Simulation summary

Q: What does r2SCAN give for an H atom (neighbours Ga at 1.72 Å (which has 4 O), Zn at 1.78 Å (3 O); nearest O at 2.64 and 2.66 Å) at an O vacancy holding one H (charge +1; as H on metal; the missing O was bonded to 1 Ga and 3 Zn; nearest metals Ga at 1.9 Å, Zn at 2.1 Å, Zn at 2.7 Å, Zn at 3.3 Å and Zn at 3.4 Å) in a-InGaZnO4 at a low density of 5.53 g/cm³ (remark: such values missed their lab check, which had only other elements; a learned potential made the glass; the sign means little, as η is near 1)?
A: The quadrupole coupling C_Q of ²H is -0.036 MHz and the field-gradient asymmetry η is 0.90.